LAK on r2SCAN geometries run on amorphous oxide with a metal composition of In:Ga:Zn = 2:1:2, O atom (bonded to 2 In and 1 Zn at 1.93 to 2.11 Å), defect-free, quenched sample 6 (remark: such values missed their lab check; a learned potential made the glass) finished: electric quadrupole coupling constant C_Q of the O-17 nucleus = 5.57 MHz